Si3N4, recoiling N atom, β-Si3N4 structure, off the threefold axes, bonded to 3 Si, 182-atom cell at 0 K, kicked along [0.1 -0.05 -0.05 1], 38° from pointing at a bonded neighbour, on a line that passes 1.1 Å from the Si atom 1.4 Å ahead | r2SCAN molecular dynamics | maximum PKA displacement at a recoil energy of 11.9 eV 1.36 angstrom | maximum PKA displacement at a recoil energy of 14.3 eV 1.57 angstrom | maximum PKA displacement at a recoil energy of 17.2 eV 1.85 angstrom | maximum PKA displacement at a recoil energy of 18.8 eV 2.04 angstrom | maximum PKA displacement at a recoil energy of 20.6 eV 4.11 angstrom